Computed values

HSE06 predicts that Nb4SiTe4 (space group Pbam) has a calculated energy band gap of 0.00 eV.
r2SCAN gives Mn3PrTe2O12 (space group P1) (remark: 4f moments left out; the magnetic order is undecided) a net magnetic moment μ of 0.00 Bohr magnetons per atom.
r²SCANh gives Li2CaSiO4 (lithium calcium orthosilicate) (space group I-42m) a formation energy from the elements of -2.93 eV per atom.
PBE gives SnCrCuS4 (space group Imma) a crystallographic density Dx of 4.48 g/cc, a decomposition energy (negative if stable) of -18 meV per atom and a cohesion energy of 3.82 eV per atom. Measurements on SnCrCuS4 (spinel, Fd-3m) find a density of 4.587 g/cm³ (X-ray density).
r²SCAN+rVV10 predicts that Ag2SeO4 (silver(I) selenate) (space group Fddd) has a crystallographic density Dx of 6.12 g/cc, a decomposition energy (negative if stable) of -51 meV per atom and a cohesion energy of 3.49 eV per atom.
DD-RSH-CAM with spin-orbit coupling gives NaGeB3 (space group Cm) a calculated energy band gap of 2.56 eV.
r²SCAN+rVV10 gives AuYTe2 (space group Pmn21) a crystallographic density Dx of 7.64 g/cc, a decomposition energy (negative if stable) of 22 meV per atom and a cohesion energy of 4.34 eV per atom.
r2SCAN predicts that VCoO4 (space group Pnc2) has a net magnetic moment μ of 0.00 Bohr magnetons per atom.
HSE06 predicts that Lu2Ba2O5 (space group Ima2) has a mean atomic volume of 17.9 Å^3/atom.
r²SCAN+U predicts that FeClF (space group P21) has a decomposition energy (negative if stable) of 106 meV per atom.
r2SCAN predicts that Si3O4Br2Cl2 (space group I41) has a decomposition energy (negative if stable) of 17 meV per atom.
r2SCAN gives Mg2ScTaO6 (space group R3) a crystallographic density Dx of 5.58 g/cc and a cohesion energy of 6.52 eV per atom.